First-principles data

| compound | space group | theory | remark | result |
|---|---|---|---|---|
| Hf4TeSe3 | C2 | PBEsol | - | average volume per atom 19.9 Å³/atom |
| NbFeNi | Pma2 | HSE06 | doubtful: it includes the strain energy of another functional's geometry | ΔH_f -0.03 eV atom⁻¹ |